{"formula": "lead pyrotantalate", "sg": "C2/m", "xc": "DFT (PBEsol)", "CBM effective mass [m0]": 1.01}
{"formula": "SrV3O7", "sg": "Pmmn", "case": "Cl substituting for O (2-fold site), 3.57% Cl", "xc": "HSE06 hybrid DFT", "length of lattice vector a [Å]": 5.311, "lattice parameter b [Å]": 10.42, "lattice parameter c [Å]": 5.722, "d_avg (doped site to nearest atom) [Å]": 2.265, "relative change in volume per atom [%]": 2.892}
{"formula": "Zr2Te", "sg": "C2/m", "case": "neutral Zr vacancy (next to 5 Te and 8 Zr), 36-atom cell, Zr-rich", "xc": "HSE06 hybrid DFT", "remark": "doubtful: it includes the strain energy of another functional's geometry", "formation enthalpy [eV]": 1.56}
{"formula": "Nb4SeS", "sg": "Imma", "xc": "rVV10", "E_form [eV atom⁻¹]": -0.59}
{"formula": "MgPd2Sb", "sg": "Fm-3m", "xc": "PET-MAD-S 1.6 (machine-learned potential)", "E_form [eV atom⁻¹]": -0.60}
{"formula": "Ga3AlP2Sb2", "sg": "Amm2", "xc": "r2SCAN meta-GGA", "length of lattice vector a [Å]": 4.097, "lattice parameter b [Å]": 8.191, "lattice parameter c [Å]": 11.64}
{"formula": "NbMoCr2N2", "sg": "P4mm", "case": "point defect v_{N} (q = 0) (next to 1 Cr, 4 Mo and 1 Nb), supercell size: 24 atoms, reference: pure elements", "xc": "r2SCAN meta-GGA", "formation enthalpy [eV]": 1.09}
{"formula": "Nb10Si7", "sg": "P-31m", "case": "neutral Nb vacancy (site 2 of 3), 34-atom cell, Nb-rich", "xc": "HSE06 hybrid DFT", "remark": "doubtful: it includes the strain energy of another functional's geometry", "formation enthalpy [eV]": 2.71}
{"formula": "YPdAs", "sg": "P6_3mc", "xc": "SevenNet-0 (machine-learned potential)", "G_H [GPa]": 25.25, "aggregate Young's modulus Y (VRH) [GPa]": 69.13, "elastic stiffness coefficient c11 [GPa]": 159.7, "elastic stiffness coefficient c12 [GPa]": 116.8, "elastic stiffness coefficient c13 [GPa]": 65.50, "elastic stiffness coefficient c33 [GPa]": 78.59}
{"formula": "MgRhPdZn", "sg": "F-43m", "xc": "PBEsol+DMFT", "maximum long-time d-shell magnetic moment in the paramagnetic phase [μ_B]": 0.035, "maximum equal-time d-shell moment [μ_B]": 0.909}
{"formula": "Y6Bi2Sb3Te", "sg": "P-1", "xc": "r2SCAN meta-GGA", "near-Fermi-level density of states (DOS, window half-width ≈ 0.4 eV) [states/eV per atom]": 0.212}
{"formula": "V2WMo2", "sg": "R-3m", "xc": "HSE06 hybrid DFT", "remark": "doubtful: it includes the strain energy of another functional's geometry", "E_form [eV atom⁻¹]": -0.13}